Simulation summary

H₂O(ads) → OH(ads) + H(ads) on Mo(110) at a Br precoverage of 6.2 nm⁻², 1.12 nm² of surface per periodic cell
functional: RPBE//rev-vdW-DF2
remark: any barrier to entering the layer is left out
TS energy vs. gas-phase reactant: 0.54 eV

SiH₄* → SiH₃* + H* on C49 TiSi₂(021) (Si-terminated, a < c < b setting)
functional: RPBE//rev-vdW-DF2
TS energy vs. gas-phase reactant: 0.45 eV

elementary step Pt(PF₃)₄* → Pt(PF₃)₃* + PF₃* on Si-terminated PtSi(011) (b < a < c setting)
functional: RPBE//rev-vdW-DF2
remark: DFT didn't follow the whole path
TS energy vs. gas-phase reactant: 1.40 eV

SiF₂I₂* → SiFI₂* + F* on the Si-terminated tetragonal MoSi₂(112) surface
functional: RPBE//rev-vdW-DF2
TS energy vs. gas-phase reactant: 1.39 eV

the reaction HBr* → Br* + H* on Si-terminated ZrSi2(021) (axes c < a < b)
functional: RPBE//rev-vdW-DF2
remark: the saddle is mainly another motion than the bond's breaking
TS energy vs. gas-phase reactant: 0.22 eV

reaction Ru(EtCp)(dmpd)* → Ru(CH3C(CH)CHC(CH2)CH3)(EtCp)* + H* on Ru(0001) precovered with 5.0 H per nm², 1.59 nm² cell, dmpd: 2,4-dimethylpentadienyl
functional: RPBE//rev-vdW-DF2
remark: the search may have missed a lower arrangement of the layer; any barrier to entering the layer is left out
TS energy vs. gas-phase reactant: 1.85 eV

reaction Rh(acac)3* → Rh(CH3C(O)CHC(CH2)O)(acac)2* + H* on Rh(111) precovered with 0.6 acac per nm², 1.57 nm² cell, acac: acetylacetonate
functional: r2SCAN+rVV10//rev-vdW-DF2
remark: the same calculation in rev-vdW-DF2 missed its lab check on clean surfaces' barriers; any barrier to entering the layer is left out; the slab's lower magnetic state isn't used
TS energy vs. gas-phase reactant: -3.02 eV

reaction Cu(dmap)2* → Cu(CH3N(CH3)CH2CH(CH2)O)(dmap)* + H* on Al-terminated θ-CuAl2(001) precovered with 15.9 Al per nm², 1.83 nm² cell, dmap: 1-dimethylamino-2-propoxide
functional: RPBE//rev-vdW-DF2
remark: the surface itself rearranges; only an estimate, as no saddle converged
TS energy vs. gas-phase reactant: -0.07 eV
E_TS(covered) − E_TS(clean), both relative to the gas phase: 0.79 eV

the reaction C6H6* → cyclo[CCHCHCHCHCH]* + H* on Si-terminated TiSi(210) (axes b < c < a)
functional: RPBE//rev-vdW-DF2
TS energy vs. gas-phase reactant: 1.34 eV

reaction Ni(acac)2* → Ni(acac)* + acac* on Al/Ni-terminated NiAl(110) precovered with 2.4 CH3 per nm², 1.64 nm² cell, acac: acetylacetonate
functional: r2SCAN+rVV10//rev-vdW-DF2
remark: the same calculation in rev-vdW-DF2 missed its lab check on clean surfaces' barriers; any barrier to entering the layer is left out; only an estimate, as no saddle converged
TS energy vs. gas-phase reactant: -1.56 eV

the reaction SiCl3OC(CH3)(CHC(CH3)(O))* → acac* + SiCl3* on Si-terminated CoSi2(111), acac: acetylacetonate
functional: rev-vdW-DF2
remark: this method missed its lab check; DFT didn't follow the whole path
TS energy vs. gas-phase reactant: 0.17 eV

the reaction Si3H8* → SiH3SiH2SiH2* + H* on Ni/Si-terminated NiSi(010) (axes b < a < c)
functional: rev-vdW-DF2
remark: this method missed its lab check; the barrier may be too low, as DFT didn't follow the whole path
TS energy vs. gas-phase reactant: -1.40 eV